At the GAM level, HgBe7S5Se3 (P3m1) shows an orientationally averaged effective hole mass (harmonic average) of 0.758 m_e.

According to r²SCAN+D3(BJ), Li2TeIBr5 (Cm) has a formation energy of -1.16 eV/atom.